Calculated properties

CsCl-type ruthenium monosilicide, H_i^{×} defect, 32-atom cell by DFT (PBE) → DOS within ~0.4 eV of E_F 0.194 states/eV per atom
Cu2WS2Se2 (space group Cmm2), nanosheet, 1 layer by PBE+D3(BJ) → calculated minimum direct energy gap 1.709 eV
Ti (space group Fm-3m), neutral Ti vacancy, 27-atom cell by DFT (PBEsol) → average displacement of first-nearest-neighbor atoms away from the defect site 0.043 Å, maximum host-atom displacement 0.043 Å
Zn3SeS2 (space group Imm2) by BLYP → mixing enthalpy with respect to F-43m ZnSe and F-43m ZnS 6.007 meV/atom
B2 ScRu, (110) facet, 18.2 Å film by r2SCAN meta-GGA → workfunction 4.09 eV
Ge3Hf2SiN8 (space group C2) by HSE06@PBE → calculated band gap 4.35 eV
ScAl3C3 (space group P63/mmc), Al_i^{×} defect, 42-atom cell by r2SCAN meta-GGA (remark: doubtful: the moment doesn't fit the electron count, so bands are partly filled on this k-mesh) → net spin magnetisation per cell 0.502 μB, maximum atom-resolved spin moment 0.086 μB
YLuO3 (space group P3m1), Zr substituting for Y, 1 in 6 by PET-OMat-S+D3(BJ) (machine-learned potential) → substitution energy E_sub 1.31 eV